compound & symmetry & case & theory & remark & A(¹¹⁹Sn) principal value (smallest in magnitude) [MHz] & intermediate-magnitude principal value of the ¹¹⁹Sn hyperfine tensor [MHz] & A(¹¹⁹Sn) principal value (largest in magnitude) [MHz] \\
\hline
rutile SnO$_{2}$ & #136 & Ti$_{\mathrm{Sn}}$ center, charge +1, spin 1/2, about C2v symmetry, nucleus: Sn with 6 O at 2.02 to 2.20 Å, 2.2 Å from the atom with the most spin, mean of 2 alike & HSE06 hybrid DFT & the isotropic part lacks core polarization & 100 & 106 & 121 \\